* SbGaS<sub>2</sub>Te (space group Imm2): PET-OMAD-S (machine-learned potential) lowest optical phonon frequency at Γ (imaginary shown as negative) -154.9 1/cm
* Mn<sub>2</sub>NiZn (space group P4/mmm), -1% uniaxial strain along [100]: GGA-PBE magnetic moment per atom 1.89 μB per atom